- InGaSSe, Ga-site Pb in a sheet, 1 out of 9: DFT-HSE06 (remark: doubtful) E_vac − E_VBM 5.65 eV
- tetragonal LiNbWO6(100) (space group P-421m, no. 113), 4.7 Å slab: DFT-HSE06 E_vac − E_VBM 8.91 eV